According to PET-MAD-S 1.6 (machine-learned potential), KNaN2Cl in C2/m has a bulk modulus of 23 GPa. According to MACE-MPA-0 (machine-learned potential), rhombohedral Rb₂KAu₃Bi₂ in #166 has a bulk modulus of 18 GPa. According to MACE-MPA-0 (machine-learned potential), tetragonal ordered AgGe₀.₅Sn₀.₅ in #123 has a bulk modulus of 61 GPa. At the PET-MAD-S 1.6 (machine-learned potential) level, Ga3Al3P2As4 in P3m1 shows a bulk modulus of 71 GPa.